Simulation summary

At the PBEsol+SOC level, B5N3P2 (Imm2) shows a ΔEf of -0.59 eV per atom.
According to LDA, Ga5 In1 P6 (P3m1) (remark: doubtful: it includes the strain energy of another functional's geometry) has a ΔEf of -0.35 eV per atom.
According to PET-OMAD-S+D3(BJ) (machine-learned potential), Sr2SeI2 (P-3m1) has a ΔEf of -2.07 eV per atom.
At the LDA level, Ba1 Y1 Zn1 (P4/mmm) shows a ΔEf of -0.06 eV per atom.
At the r2SCAN level, Au1 Ge1 Sr1 Zn2 (I4mm) shows a ΔEf of -0.53 eV per atom.
At the r2SCAN level, Al1 In1 Li2 S2 Se2 (P1) shows a ΔEf of -1.24 eV per atom.
At the MACE-MPA-0 (machine-learned potential) level, Pt1 Ta1 Ti1 W1 (P4mm) shows a ΔEf of -0.45 eV per atom.
According to RPA@PBEsol, Co4 Ni1 Ti1 (F4̄3m) (remark: doubtful: it includes the strain energy of another functional's geometry) has a ΔEf of -0.07 eV per atom.
According to revTPSS, C5 Si4 Ti1 (I4̄) has a ΔEf of -0.23 eV per atom.
At the vdW-DF-C09 level, O3 Sb1 Sc1 (R3m) shows a ΔEf of -2.54 eV per atom.
At the PBEsol level, InGa3P2As2 (Amm2) shows a ΔEf of -0.29 eV per atom.
According to HSE06, Br2 Cd1 Cl2 Rb2 (I4/mmm) has a ΔEf of -1.67 eV per atom.